First-principles data

Compound, Symmetry, Method, Result
CsTlGeBr2Cl2, I4mm, r2SCAN+rVV10, closest Ge–Cl contact distance 2.59 angstrom; closest Ge–Br contact distance 2.62 angstrom; closest Tl–Br contact distance 3.16 angstrom; closest Cs–Br contact distance 3.50 angstrom
Mg3Pt2Zn, Pnma, r2SCAN, closest Pt–Zn contact distance 2.48 angstrom; closest Mg–Pt contact distance 2.73 angstrom; closest Mg–Zn contact distance 2.74 angstrom
NpRuSbH2, Cmcm, r2SCAN, closest Ru–H contact distance 1.74 angstrom; closest Np–H contact distance 2.43 angstrom; closest Ru–Sb contact distance 2.73 angstrom
Y2IrAu3Al4, P-4m2, r2SCAN, closest Au–Al contact distance 2.47 angstrom; closest Ir–Al contact distance 2.51 angstrom; closest Y–Au contact distance 3.23 angstrom